Relaxed structures from a DFT study of As on Ga's site in GaP (F-43m)

They can include metastable forms and reference structures, such as a clean host or a free molecule. Learned potentials proposed many of the starting structures, and made any amorphous part.

A periodic cell (AsGa127P128, charge +2), relaxed in r2SCAN:
256
Lattice="-10.9039 10.9039 10.9039 10.9039 -10.9039 10.9039 10.9039 10.9039 -10.9039" pbc="T T T"
Ga 10.848 8.153 -8.152
Ga 8.152 10.849 -8.152
P 6.808 6.809 -6.809
P 12.269 6.825 -6.825
P 9.536 9.538 -6.792
P 6.824 12.27 -6.825
Ga 10.895 5.454 -5.454
Ga 5.453 10.896 -5.454
Ga 5.444 5.445 -5.445
Ga 8.162 8.163 -5.432
P 6.811 4.086 -4.086
P 12.265 4.095 -4.094
P 4.085 6.812 -4.086
P 9.539 6.812 -4.083
P 6.811 9.54 -4.083
P 4.094 12.266 -4.095
Ga 5.457 2.721 -2.721
Ga 10.901 2.729 -2.729
Ga 16.335 2.741 -2.741
Ga 8.174 5.447 -2.72
Ga 2.72 5.458 -2.721
Ga 13.623 5.457 -2.729
Ga 5.446 8.175 -2.72
Ga 10.9 8.176 -2.718
Ga 2.728 10.902 -2.729
Ga 8.175 10.901 -2.718
Ga 5.456 13.624 -2.729
Ga 2.74 16.336 -2.741
P 1.361 1.362 -1.362
P 6.822 1.363 -1.363
P 12.263 1.365 -1.365
P 17.695 1.366 -1.366
P 4.077 4.078 -1.366
P 9.541 4.089 -1.363
P 14.986 4.092 -1.364
P 1.362 6.823 -1.363
P 6.808 6.809 -1.362
P 12.265 6.815 -1.361
P 4.088 9.542 -1.362
P 9.538 9.539 -1.36
P 1.364 12.264 -1.365
P 6.814 12.266 -1.361
P 4.091 14.987 -1.364
P 1.365 17.696 -1.366
As -0.001 0 0
Ga 5.475 0 0
Ga 10.903 0 0
Ga 16.33 0 0
Ga 8.184 2.728 0.003
Ga 13.621 2.728 -0.003
Ga 5.449 5.45 0.008
Ga -0.001 5.476 0
Ga 10.903 5.452 0
Ga 2.727 8.185 0.003
Ga 8.173 8.174 0.002
Ga -0.001 10.904 0
Ga 5.451 10.904 0
Ga 2.727 13.622 -0.003
Ga -0.001 16.331 0
Ga 2.75 2.751 0.055
P 1.361 -1.363 1.363
P 6.822 -1.363 1.364
P 12.263 -1.365 1.365
P 17.695 -1.366 1.367
P -1.364 1.363 1.363
P 4.11 1.366 1.367
P 9.543 1.365 1.365
P 14.984 1.363 1.364
P 1.365 4.111 1.366
P 6.819 4.092 1.364
P 12.264 4.089 1.363
P -1.365 6.823 1.364
P 4.091 6.82 1.364
P 9.54 6.815 1.362
P 1.364 9.544 1.365
P 6.814 9.541 1.362
P -1.366 12.264 1.365
P 4.088 12.266 1.363
P 1.362 14.985 1.364
P -1.367 17.696 1.367
Ga 5.457 -2.721 2.721
Ga 10.901 -2.729 2.73
Ga 16.335 -2.741 2.741
Ga 8.184 0.003 2.728
Ga 13.621 -0.003 2.728
Ga 5.47 2.741 2.741
Ga 10.904 2.729 2.729
Ga 16.348 2.721 2.721
Ga 13.632 5.447 2.721
Ga -2.722 5.458 2.721
Ga 2.74 5.471 2.741
Ga 8.182 5.457 2.729
Ga 0.002 8.185 2.728
Ga 5.456 8.183 2.729
Ga 10.906 8.176 2.719
Ga -2.73 10.902 2.73
Ga 2.728 10.905 2.73
Ga 8.175 10.907 2.719
Ga -0.004 13.622 2.728
Ga 5.446 13.633 2.721
Ga -2.742 16.336 2.741
Ga 2.72 16.349 2.721
Ga 2.75 0.055 2.751
Ga 0.054 2.751 2.751
P 6.811 -4.086 4.086
P 12.265 -4.095 4.095
P 4.077 -1.367 4.079
P 9.541 -1.363 4.089
P 14.986 -1.364 4.092
P 1.365 1.366 4.112
P 6.819 1.364 4.092
P 12.264 1.363 4.089
P -1.368 4.078 4.079
P 4.093 4.094 4.095
P 9.54 4.095 4.095
P 14.995 4.086 4.086
P -4.087 6.812 4.086
P 1.363 6.82 4.092
P 6.817 6.818 4.092
P 12.267 6.812 4.084
P -1.364 9.542 4.089
P 4.094 9.541 4.095
P 9.539 9.54 4.081
P -4.096 12.266 4.095
P 1.362 12.265 4.089
P 6.811 12.268 4.084
P -1.365 14.987 4.092
P 4.085 14.996 4.086
Ga 5.444 -5.445 5.445
Ga 8.174 -2.721 5.447
Ga 13.631 2.721 5.447
Ga -5.446 5.445 5.445
Ga -2.722 8.175 5.447
Ga 8.182 8.183 5.446
Ga 2.72 13.633 5.447
Ga 10.895 -5.454 5.454
Ga 2.72 -2.721 5.459
Ga 13.623 -2.729 5.457
Ga -0.001 0 5.477
Ga 5.449 0.008 5.45
Ga 10.903 0 5.452
Ga -2.722 2.721 5.459
Ga 2.74 2.741 5.472
Ga 8.182 2.729 5.457
Ga 0.007 5.45 5.45
Ga 5.458 5.459 5.459
Ga 10.911 5.454 5.454
Ga 2.728 8.183 5.457
Ga -5.455 10.896 5.454
Ga -0.001 10.904 5.452
Ga 5.453 10.912 5.454
Ga -2.73 13.624 5.457
P 6.808 -6.809 6.81
P 12.269 -6.826 6.826
P 4.085 -4.086 6.812
P 9.539 -4.084 6.812
P 1.362 -1.363 6.823
P 6.808 -1.362 6.809
P 12.265 -1.362 6.815
P -1.365 1.363 6.823
P 4.091 1.364 6.82
P 9.54 1.362 6.815
P -4.087 4.086 6.812
P 1.363 4.092 6.821
P 6.817 4.092 6.818
P 12.267 4.084 6.812
P -6.81 6.809 6.81
P -1.363 6.809 6.809
P 4.091 6.818 6.818
P 9.536 6.825 6.826
P -4.085 9.54 6.812
P 1.361 9.541 6.815
P 6.824 9.537 6.826
P -6.827 12.27 6.826
P -1.363 12.266 6.815
P 4.082 12.268 6.812
Ga 10.848 -8.153 8.153
Ga 8.162 -5.433 8.163
Ga 5.446 -2.721 8.175
Ga 10.9 -2.719 8.176
Ga 2.727 0.003 8.186
Ga 8.173 0.002 8.175
Ga 0.002 2.728 8.186
Ga 5.456 2.729 8.183
Ga 10.906 2.719 8.176
Ga -2.722 5.447 8.175
Ga 8.182 5.446 8.183
Ga 2.728 5.457 8.183
Ga -5.434 8.163 8.163
Ga 0 8.174 8.175
Ga 5.444 8.183 8.183
Ga 10.958 8.153 8.153
Ga -8.154 10.849 8.153
Ga -2.72 10.901 8.176
Ga 2.717 10.907 8.176
Ga 8.152 10.959 8.153
P 9.536 -6.792 9.538
P 6.811 -4.084 9.54
P 4.088 -1.363 9.542
P 9.538 -1.36 9.539
P 1.364 1.365 9.544
P 6.814 1.362 9.541
P -1.364 4.089 9.542
P 4.094 4.095 9.542
P 9.539 4.081 9.541
P -4.085 6.812 9.54
P 1.361 6.815 9.541
P 6.824 6.825 9.538
P -6.794 9.538 9.538
P -1.361 9.539 9.539
P 4.08 9.54 9.541
P 9.54 9.541 9.542
Ga 8.152 -8.153 10.849
Ga -8.154 8.153 10.849
Ga 5.453 -5.454 10.896
Ga 2.728 -2.729 10.903
Ga 8.175 -2.719 10.901
Ga -0.001 0 10.904
Ga 5.451 0 10.904
Ga -2.73 2.729 10.902
Ga 2.728 2.729 10.906
Ga 8.175 2.718 10.907
Ga -5.455 5.454 10.896
Ga -0.001 5.452 10.904
Ga 5.453 5.454 10.912
Ga -2.72 8.176 10.901
Ga 2.717 8.176 10.907
Ga 8.152 8.153 10.959
P 6.824 -6.825 12.271
P 4.094 -4.095 12.267
P 1.364 -1.365 12.264
P 6.814 -1.362 12.267
P -1.366 1.365 12.264
P 4.088 1.363 12.266
P -4.096 4.095 12.266
P 1.362 4.089 12.266
P 6.811 4.083 12.268
P -6.827 6.825 12.271
P -1.363 6.815 12.267
P 4.082 6.812 12.268
Ga 5.456 -2.729 13.625
Ga 2.727 -0.003 13.623
Ga -0.004 2.728 13.623
Ga 5.446 2.721 13.633
Ga 2.72 5.447 13.633
Ga -2.73 5.457 13.625
P 4.091 -1.364 14.988
P 1.362 1.363 14.985
P -1.365 4.092 14.988
P 4.085 4.086 14.996
Ga 2.74 -2.741 16.337
Ga -0.001 0 16.332
Ga -2.742 2.741 16.337
Ga 2.72 2.721 16.35
P 1.365 -1.366 17.696
P -1.367 1.366 17.697

A periodic cell (AsGa127P128, charge +1, net moment 1 μB), relaxed in r2SCAN:
256
Lattice="-10.9039 10.9039 10.9039 10.9039 -10.9039 10.9039 10.9039 10.9039 -10.9039" pbc="T T T"
Ga 10.875 8.153 -8.152
Ga 8.152 10.876 -8.152
P 6.812 6.812 -6.812
P 12.269 6.811 -6.811
P 9.538 9.539 -6.803
P 6.811 12.27 -6.811
Ga 5.448 5.449 -5.449
Ga 10.899 5.447 -5.447
Ga 8.169 8.17 -5.441
Ga 5.447 10.9 -5.447
P 6.814 4.088 -4.088
P 12.266 4.088 -4.088
P 4.088 6.815 -4.088
P 9.54 6.813 -4.086
P 6.812 9.541 -4.086
P 4.088 12.267 -4.088
Ga 5.456 2.725 -2.724
Ga 10.902 2.726 -2.725
Ga 16.344 2.734 -2.734
Ga 8.176 5.45 -2.723
Ga 2.724 5.457 -2.724
Ga 13.626 5.454 -2.727
Ga 5.449 8.177 -2.723
Ga 10.902 8.177 -2.722
Ga 2.725 10.903 -2.725
Ga 8.176 10.902 -2.722
Ga 5.453 13.627 -2.727
Ga 2.733 16.345 -2.734
P 1.41 1.411 -1.411
P 6.818 1.363 -1.363
P 12.265 1.363 -1.363
P 17.706 1.365 -1.365
P 4.092 4.093 -1.366
P 9.541 4.089 -1.362
P 14.989 4.091 -1.363
P 1.363 6.819 -1.363
P 6.815 6.816 -1.363
P 12.266 6.815 -1.362
P 4.088 9.542 -1.362
P 9.54 9.541 -1.362
P 1.362 12.266 -1.363
P 6.814 12.266 -1.362
P 4.09 14.99 -1.363
P 1.364 17.707 -1.365
As -0.001 0 0.001
Ga 5.464 0 0
Ga 10.903 0 0
Ga 16.342 0 0
Ga 8.181 2.727 0.002
Ga 13.626 2.727 -0.001
Ga 2.751 2.751 0.028
Ga -0.001 5.465 0
Ga 5.456 5.457 0.004
Ga 10.903 5.452 0
Ga 2.726 8.182 0.002
Ga 8.178 8.178 0.001
Ga -0.001 10.904 0
Ga 5.451 10.904 0
Ga 2.726 13.626 -0.001
Ga -0.001 16.343 0
P 1.41 -1.411 1.411
P 6.818 -1.363 1.364
P 12.265 -1.363 1.363
P 17.706 -1.365 1.365
P -1.412 1.411 1.411
P 4.1 1.365 1.365
P 9.541 1.363 1.363
P 14.988 1.363 1.364
P 1.364 4.101 1.365
P 6.817 4.091 1.363
P 12.266 4.089 1.363
P -1.364 6.819 1.364
P 4.09 6.818 1.363
P 9.541 6.815 1.362
P 1.362 9.542 1.363
P 6.814 9.541 1.362
P -1.364 12.266 1.363
P 4.088 12.266 1.363
P 1.363 14.989 1.364
P -1.366 17.707 1.365
Ga 5.456 -2.725 2.725
Ga 10.902 -2.726 2.726
Ga 16.344 -2.734 2.734
Ga 8.181 0.002 2.727
Ga 13.626 -0.002 2.727
Ga 5.462 2.734 2.734
Ga 10.904 2.726 2.726
Ga 16.35 2.725 2.725
Ga 13.63 5.45 2.723
Ga -2.725 5.457 2.725
Ga 2.733 5.463 2.734
Ga 8.18 5.454 2.727
Ga 0.001 8.182 2.727
Ga 5.453 8.181 2.727
Ga 10.905 8.177 2.722
Ga -2.726 10.903 2.726
Ga 2.725 10.905 2.726
Ga 8.176 10.905 2.722
Ga -0.002 13.626 2.727
Ga 5.449 13.631 2.723
Ga -2.735 16.345 2.734
Ga 2.724 16.351 2.725
Ga 2.751 0.028 2.751
Ga 0.027 2.751 2.752
P 6.814 -4.088 4.088
P 12.266 -4.088 4.088
P 4.092 -1.366 4.093
P 9.541 -1.363 4.089
P 14.989 -1.363 4.091
P 1.364 1.365 4.101
P 6.817 1.363 4.091
P 12.266 1.363 4.089
P -1.367 4.093 4.093
P 4.091 4.092 4.092
P 9.54 4.088 4.088
P 14.992 4.088 4.088
P -4.089 6.815 4.088
P 1.362 6.818 4.091
P 6.815 6.816 4.089
P 12.266 6.813 4.086
P -1.363 9.542 4.089
P 4.088 9.541 4.088
P 9.54 9.54 4.085
P -4.089 12.267 4.088
P 1.362 12.266 4.089
P 6.812 12.267 4.086
P -1.364 14.99 4.091
P 4.088 14.993 4.088
Ga 5.448 -5.449 5.449
Ga 10.899 -5.447 5.447
Ga -5.449 5.449 5.449
Ga 10.907 5.447 5.447
Ga 8.179 8.179 5.447
Ga -5.448 10.9 5.447
Ga 5.447 10.908 5.447
Ga 2.724 -2.725 5.457
Ga 8.176 -2.723 5.45
Ga 13.626 -2.727 5.454
Ga -0.001 0 5.465
Ga 5.456 0.004 5.457
Ga 10.903 0 5.452
Ga -2.725 2.725 5.457
Ga 2.733 2.734 5.463
Ga 8.18 2.727 5.454
Ga 13.63 2.723 5.45
Ga 0.003 5.457 5.457
Ga 5.455 5.455 5.455
Ga -2.724 8.177 5.45
Ga 2.726 8.181 5.454
Ga -0.001 10.904 5.452
Ga -2.727 13.627 5.454
Ga 2.722 13.631 5.45
P 6.812 -6.812 6.812
P 12.269 -6.811 6.811
P 4.088 -4.088 6.815
P 9.54 -4.086 6.813
P 1.363 -1.363 6.819
P 6.815 -1.363 6.816
P 12.266 -1.362 6.815
P -1.364 1.363 6.819
P 4.09 1.363 6.818
P 9.541 1.362 6.815
P -4.089 4.088 6.815
P 1.362 4.091 6.818
P 6.815 4.089 6.816
P 12.266 4.086 6.813
P -6.813 6.812 6.812
P -1.364 6.816 6.816
P 4.088 6.816 6.816
P 9.537 6.811 6.811
P -4.087 9.541 6.813
P 1.362 9.541 6.815
P 6.811 9.538 6.811
P -6.812 12.27 6.811
P -1.363 12.266 6.815
P 4.085 12.267 6.813
Ga 10.875 -8.152 8.153
Ga 8.169 -5.441 8.17
Ga 5.449 -2.723 8.177
Ga 10.902 -2.722 8.177
Ga 2.726 0.002 8.182
Ga 8.178 0.001 8.178
Ga 0.001 2.727 8.182
Ga 5.453 2.727 8.181
Ga 10.905 2.722 8.177
Ga -2.724 5.45 8.177
Ga 8.179 5.447 8.179
Ga 2.726 5.454 8.181
Ga -5.442 8.17 8.17
Ga 0 8.178 8.179
Ga 5.446 8.179 8.179
Ga 10.931 8.152 8.153
Ga -8.153 10.876 8.153
Ga -2.723 10.902 8.177
Ga 2.722 10.905 8.177
Ga 8.152 10.932 8.153
P 9.538 -6.803 9.539
P 6.812 -4.086 9.541
P 4.088 -1.363 9.542
P 9.54 -1.362 9.541
P 1.362 1.363 9.542
P 6.814 1.362 9.541
P -1.363 4.089 9.542
P 4.088 4.088 9.541
P 9.54 4.085 9.541
P -4.086 6.813 9.541
P 1.362 6.815 9.541
P 6.811 6.811 9.538
P -6.803 9.539 9.539
P -1.363 9.541 9.541
P 4.084 9.54 9.541
P 9.493 9.493 9.493
Ga 8.152 -8.152 10.876
Ga 5.447 -5.447 10.9
Ga 2.725 -2.725 10.903
Ga 8.176 -2.722 10.902
Ga -0.001 0 10.904
Ga 5.451 0 10.904
Ga -2.726 2.726 10.903
Ga 2.725 2.726 10.905
Ga 8.176 2.722 10.905
Ga -5.448 5.447 10.9
Ga 5.447 5.447 10.908
Ga -0.001 5.452 10.904
Ga -8.153 8.152 10.876
Ga -2.723 8.177 10.902
Ga 2.722 8.177 10.906
Ga 8.152 8.153 10.932
P 6.81 -6.811 12.27
P 4.088 -4.088 12.267
P 1.362 -1.363 12.266
P 6.814 -1.362 12.267
P -1.364 1.363 12.266
P 4.088 1.363 12.266
P -4.089 4.088 12.267
P 1.362 4.089 12.266
P 6.812 4.086 12.267
P -6.812 6.811 12.27
P -1.363 6.815 12.267
P 4.085 6.813 12.267
Ga 5.453 -2.727 13.627
Ga 2.726 -0.002 13.626
Ga -0.002 2.727 13.626
Ga 5.449 2.723 13.631
Ga 2.722 5.45 13.631
Ga -2.727 5.454 13.627
P 4.09 -1.363 14.99
P 1.363 1.363 14.989
P -1.364 4.091 14.99
P 4.088 4.088 14.993
Ga 2.733 -2.734 16.345
Ga -0.001 0 16.343
Ga -2.735 2.734 16.345
Ga 2.724 2.725 16.351
P 1.364 -1.365 17.707
P -1.366 1.365 17.707

A periodic cell (AsGa127P128), relaxed in r2SCAN:
256
Lattice="-10.9039 10.9039 10.9039 10.9039 -10.9039 10.9039 10.9039 10.9039 -10.9039" pbc="T T T"
Ga 10.898 8.153 -8.153
Ga 8.152 10.899 -8.152
P 6.814 6.815 -6.814
P 12.267 6.799 -6.799
P 9.539 9.54 -6.811
P 6.798 12.268 -6.798
Ga 5.451 5.452 -5.451
Ga 10.903 5.441 -5.44
Ga 8.175 8.176 -5.448
Ga 5.44 10.904 -5.44
P 6.816 4.09 -4.089
P 12.266 4.082 -4.081
P 4.089 6.817 -4.089
P 9.54 6.814 -4.087
P 6.812 9.541 -4.087
P 4.081 12.267 -4.081
Ga 5.453 2.727 -2.727
Ga 10.902 2.722 -2.721
Ga 16.351 2.728 -2.727
Ga 2.726 5.454 -2.727
Ga 8.178 5.452 -2.725
Ga 13.628 5.451 -2.725
Ga 5.451 8.179 -2.725
Ga 10.902 8.178 -2.725
Ga 2.72 10.903 -2.721
Ga 8.176 10.904 -2.725
Ga 5.45 13.629 -2.725
Ga 2.726 16.353 -2.727
P 1.448 1.449 -1.446
P 6.814 1.363 -1.363
P 12.266 1.361 -1.36
P 17.715 1.364 -1.364
P 4.105 4.106 -1.364
P 9.54 4.088 -1.362
P 14.991 4.09 -1.362
P 1.362 6.815 -1.363
P 6.821 6.822 -1.363
P 12.265 6.815 -1.363
P 4.087 9.541 -1.362
P 9.542 9.543 -1.363
P 1.36 12.268 -1.36
P 6.814 12.266 -1.363
P 4.089 14.992 -1.362
P 1.363 17.716 -1.364
Ga 5.454 0 0.001
Ga 10.903 0 0
Ga 16.352 0 0.001
As 21.806 -0.001 -0.001
Ga 8.177 2.726 0.001
Ga 13.629 2.726 0
Ga 2.751 2.752 0.005
Ga -0.001 5.455 0.001
Ga 5.462 5.464 0
Ga 10.903 5.452 0
Ga 2.725 8.178 0.001
Ga 8.181 8.182 0.001
Ga -0.001 10.904 0
Ga 5.451 10.904 0
Ga 2.725 13.63 0
Ga -0.001 16.353 0
P 1.447 -1.446 1.449
P 6.814 -1.364 1.364
P 12.266 -1.361 1.361
P 17.715 -1.364 1.364
P -1.448 1.448 1.449
P 4.091 1.364 1.365
P 9.539 1.361 1.361
P 14.991 1.363 1.364
P 1.363 4.092 1.365
P 6.815 4.09 1.363
P 12.266 4.088 1.363
P -1.365 6.815 1.364
P 4.089 6.816 1.363
P 9.54 6.815 1.364
P 1.36 9.54 1.361
P 6.814 9.542 1.363
P -1.362 12.268 1.361
P 4.087 12.267 1.363
P 1.362 14.993 1.364
P -1.365 17.716 1.364
Ga 5.453 -2.727 2.728
Ga 10.902 -2.722 2.722
Ga 16.351 -2.728 2.728
Ga 8.177 0 2.727
Ga 13.629 0 2.727
Ga 5.454 2.728 2.728
Ga 10.903 2.721 2.722
Ga 16.352 2.727 2.728
Ga -2.728 5.454 2.728
Ga 2.727 5.456 2.728
Ga 8.178 5.452 2.725
Ga 13.628 5.452 2.726
Ga -0.001 8.178 2.727
Ga 5.45 8.179 2.725
Ga 10.903 8.178 2.727
Ga -2.723 10.903 2.722
Ga 2.72 10.904 2.722
Ga 8.177 10.904 2.727
Ga -0.001 13.63 2.727
Ga 5.451 13.629 2.726
Ga -2.729 16.353 2.728
Ga 2.726 16.353 2.728
Ga 2.75 0.005 2.752
Ga 0.004 2.752 2.752
P 6.816 -4.09 4.09
P 12.266 -4.082 4.082
P 4.104 -1.365 4.106
P 9.54 -1.362 4.089
P 14.991 -1.363 4.091
P 1.363 1.364 4.093
P 6.815 1.363 4.091
P 12.266 1.362 4.089
P -1.366 4.106 4.106
P 4.088 4.089 4.09
P 9.539 4.081 4.082
P 14.99 4.09 4.09
P -4.091 6.817 4.09
P 1.361 6.816 4.091
P 6.813 6.814 4.087
P 12.265 6.814 4.088
P -1.363 9.541 4.089
P 4.08 9.541 4.082
P 9.539 9.54 4.089
P -4.083 12.267 4.082
P 1.361 12.267 4.089
P 6.812 12.267 4.088
P -1.364 14.992 4.091
P 4.089 14.991 4.09
Ga 10.903 -5.441 5.441
Ga 10.902 5.44 5.441
Ga 8.175 8.177 5.45
Ga -5.442 10.904 5.441
Ga 5.439 10.904 5.441
Ga 5.451 -5.452 5.452
Ga 2.726 -2.727 5.455
Ga 8.178 -2.725 5.453
Ga 13.628 -2.725 5.452
Ga -0.001 0 5.455
Ga 5.462 0 5.464
Ga 10.903 0 5.452
Ga -2.728 2.727 5.455
Ga 2.727 2.728 5.456
Ga 8.178 2.725 5.452
Ga 13.628 2.725 5.453
Ga -5.453 5.452 5.452
Ga -0.001 5.463 5.464
Ga 5.451 5.452 5.452
Ga -2.726 8.179 5.453
Ga 2.724 8.179 5.452
Ga -0.001 10.904 5.452
Ga -2.726 13.629 5.452
Ga 2.724 13.629 5.453
P 6.814 -6.815 6.815
P 12.267 -6.799 6.799
P 4.089 -4.09 6.817
P 9.54 -4.088 6.814
P 1.362 -1.363 6.816
P 6.821 -1.363 6.823
P 12.265 -1.363 6.816
P -1.365 1.363 6.816
P 4.089 1.363 6.817
P 9.54 1.363 6.816
P -4.091 4.09 6.817
P 1.361 4.09 6.817
P 6.813 4.087 6.814
P 12.265 4.088 6.814
P -6.816 6.815 6.815
P -1.364 6.822 6.823
P 4.086 6.814 6.814
P 9.538 6.798 6.798
P -4.089 9.541 6.814
P 1.362 9.542 6.816
P 6.797 9.539 6.798
P -6.8 12.268 6.799
P -1.364 12.266 6.816
P 4.087 12.267 6.814
Ga 10.898 -8.153 8.154
Ga 8.175 -5.449 8.177
Ga 5.451 -2.725 8.179
Ga 10.902 -2.726 8.178
Ga 2.725 0 8.178
Ga 8.181 0 8.183
Ga -0.001 2.726 8.178
Ga 5.45 2.725 8.179
Ga 10.903 2.726 8.178
Ga 8.175 5.449 8.177
Ga -2.726 5.452 8.179
Ga 2.724 5.451 8.179
Ga -5.45 8.176 8.177
Ga -0.001 8.182 8.183
Ga 5.448 8.176 8.177
Ga 10.906 8.152 8.152
Ga -8.154 10.9 8.154
Ga -2.727 10.904 8.178
Ga 2.725 10.904 8.178
Ga 8.151 10.907 8.152
P 9.539 -6.812 9.54
P 6.812 -4.088 9.542
P 4.087 -1.362 9.541
P 9.542 -1.364 9.543
P 1.36 1.361 9.541
P 6.814 1.363 9.542
P -1.364 4.088 9.541
P 4.08 4.081 9.541
P 9.539 4.089 9.541
P -4.089 6.814 9.542
P 1.362 6.815 9.542
P 6.796 6.798 9.54
P -6.813 9.54 9.54
P -1.365 9.543 9.543
P 4.088 9.54 9.541
P 9.451 9.452 9.453
Ga 8.152 -8.153 10.9
Ga 5.44 -5.441 10.905
Ga 2.721 -2.722 10.904
Ga 8.176 -2.726 10.904
Ga -0.001 0 10.904
Ga 5.451 0 10.904
Ga -2.723 2.722 10.904
Ga 2.72 2.721 10.905
Ga 8.177 2.726 10.905
Ga -5.442 5.441 10.905
Ga 5.439 5.44 10.904
Ga -0.001 5.452 10.904
Ga -8.154 8.153 10.9
Ga -2.727 8.178 10.904
Ga 2.725 8.178 10.905
Ga 8.151 8.152 10.908
P 6.798 -6.799 12.269
P 4.081 -4.082 12.268
P 1.36 -1.361 12.268
P 6.814 -1.363 12.267
P -1.362 1.361 12.268
P 4.087 1.362 12.267
P -4.083 4.082 12.268
P 1.361 4.088 12.267
P 6.812 4.088 12.267
P -6.8 6.799 12.269
P -1.364 6.815 12.267
P 4.087 6.814 12.267
Ga 5.45 -2.725 13.629
Ga 2.725 0 13.63
Ga -0.001 2.726 13.63
Ga 5.451 2.725 13.629
Ga -2.726 5.451 13.629
Ga 2.724 5.452 13.629
P 4.089 -1.363 14.992
P 1.362 1.363 14.993
P -1.364 4.09 14.992
P 4.089 4.09 14.991
Ga 2.726 -2.728 16.353
Ga -0.001 0 16.354
Ga -2.729 2.727 16.353
Ga 2.726 2.727 16.354
P 1.363 -1.364 17.717
P -1.365 1.364 17.717
